{"formula": "LiLaSn2", "sg": "Cmcm", "case": "(100) surface, 11.3 Å film", "xc": "DFT (r2SCAN)", "electron work function [eV]": 3.28}
{"formula": "Ca₃Ag₂Zn₂P₄", "sg": "No. 164", "case": "Na substituting for Ca (next to 3 Ag, 6 P and 3 Zn), site fraction 1/9", "xc": "DFT (r2SCAN)", "mean density of states in a window of roughly ±0.4 eV centred on E_F [states/eV per atom]": 0.073}
{"formula": "Cr3CoTe8", "sg": "C2/m", "case": "sheet, 1 layer", "xc": "r²SCAN+rVV10", "mean density of states in a window of roughly ±0.2 eV centred on E_F [states/eV per atom]": 0.492, "spin polarization near E_F [%]": 15.74, "maximum local spin moment [μB]": 3.006}
{"formula": "Ba2SrMgO", "sg": "P4/mmm", "case": "Y substituting for Ba, 1 in 12", "xc": "DFT-PBEsol", "energy of substitution [eV]": -0.19}